First-principles data

strontium bismuth oxide SrBiO3 [R3], neutral Sr-site vacancy (site 1 of 2), 30-atom cell, from the pure elements | MACE-MPA-0 (machine-learned potential) | formation energy E_f: 6.63 eV
ordered Ga0.5Al0.5Sb [Pmm2], neutral Al-site vacancy (site 1 of 3), 24-atom cell, from the pure elements | PET-OMAD-S (machine-learned potential) | formation energy E_f: 2.28 eV
TiPtPd intermetallic [Pnma], neutral Pt-site vacancy, 24-atom cell, from the pure elements | PET-OMAD-S (machine-learned potential) | formation energy E_f: 2.71 eV
magnesium cadmium zinc sulfide Mg2CdZn3S6 [Cm], neutral S-site vacancy (next to 3 Mg and 1 Zn), 48-atom cell, from the pure elements | MACE-MPA-0 (machine-learned potential) | formation energy E_f: 4.25 eV
Ru5Pt7 intermetallic [Cm], neutral C interstitial, 36-atom cell, Pt-rich | MACE-MPA-0 (machine-learned potential) | formation energy E_f: 1.24 eV
Ga2STe2 [Imm2], neutral S-on-Te antisite, 35-atom cell, from the pure elements | PET-OMat-S (machine-learned potential) | formation energy E_f: -0.40 eV
strontium lanthanum indium telluride Sr2LaInTe4 [P2/m], neutral La-on-Sr antisite (site 1 of 2), 32-atom cell, from the pure elements | r²SCAN+D3(BJ)-ATM (remark: doubtful: it includes the strain energy of another functional's geometry) | formation energy E_f: 0.20 eV
titanium arsenide Ti2As [P31m], neutral Ti-site vacancy (12-fold site), 54-atom cell, As-rich | DFT (PBEsol) | formation energy E_f: -0.79 eV
Mg3PdGa2Al3 [P31m], neutral Ga vacancy, 27-atom cell, from the pure elements | DFT (r2SCAN) | formation energy E_f: 1.31 eV
ScHfIrCo intermetallic [F-43m], neutral Co-on-Sc antisite, 32-atom cell, from the pure elements | DFT (PBEsol) | formation energy E_f: 2.16 eV
indium bismuth selenide In2Bi2Se5 [P-3m1], neutral In-on-Se antisite (next to 3 Bi and 3 In), 36-atom cell, from the pure elements | vdW-DF3-opt1 | formation energy E_f: 1.50 eV
AlB2-type NbB2 [P6/mmm], neutral C interstitial, 24-atom cell, Nb-rich | DFT (r2SCAN) | formation energy E_f: 6.42 eV
Ca5NbN4F2 [Amm2], neutral F-site vacancy, 36-atom cell, from the pure elements | DFT (r2SCAN) | formation energy E_f: 5.57 eV
magnesium nickel boride Mg2Ni3B [R-3m], neutral Mg-site vacancy, 24-atom cell, from the pure elements | hybrid DFT (HSE06) (remark: doubtful: it includes the strain energy of another functional's geometry) | formation energy E_f: 1.58 eV
ordered Mg0.25Zn0.75S0.5Se0.5 [P3m1], neutral native Zn interstitial, 64-atom cell, from the pure elements | SevenNet-0 (machine-learned potential) | formation energy E_f: 1.62 eV
platinum gallium silicide Pt4GaSi [P4/mmm], neutral Si-on-Pt antisite, 24-atom cell, from the pure elements | vdW-DF-cx (remark: doubtful: it includes the strain energy of another functional's geometry) | formation energy E_f: 1.89 eV